Compound  Case  Functional  Remark  Result
a-Zr2Al2O7  reaction Zr-O + HBr → Zr-Br + H-O of one molecule with one Zr-O bond, at a single 2.03 Å bond chosen for a low-lying transition state, where the attacked Zr has 7 O neighbours and the leaving O has 1 Al and 2 Zr neighbours at 104° and 129° to that bond, in the product  r2SCAN+rVV10  a learned potential made the glass; other bonds change too; the molecule falls apart with no barrier; the attacked bond doesn't fully break  partial charge of the attacked zirconium from Bader analysis 2.65 e; QTAIM charge of the leaving O atom -1.46 e; Bader effective charge of the Br atom originating from the molecule -0.73 e; AIM charge on the hydrogen atom being transferred 0.64 e
amorphous ZrSiO4  reaction Zr-O + NH3 → Zr-NH2 + H-O of one molecule with one Zr-O bond, at one 1.98 Å bond picked for a low transition state, with the attacked Zr bonded to 6 O, and the leaving O to 2 Zr at an angle of 103° to the bond, with the molecule beside it, before it reacts  r2SCAN+rVV10  a learned potential made the glass; other bonds change too  partial charge of the attacked zirconium from Bader analysis 2.69 e; QTAIM charge of the leaving O atom -1.18 e; Bader effective charge of the N atom originating from the molecule -1.31 e; AIM charge on the hydrogen atom being transferred 0.48 e